First-principles data

Formula & Symmetry & Case & Functional & Remark & Result \\
\hline
KInTe2 & I-4m2 & - & GW (G0W0@HSE06) & - & calculated smallest valence-to-conduction band gap at the same k-point 2.102 eV \\
monoclinic nickel tungsten oxide & - & +1.5% biaxial strain parallel to (010) & MACE-MPA-0 (machine-learned potential) & not the ground state & min. optical phonon freq. at Γ (imag. as negative) 102.3 cm-1 \\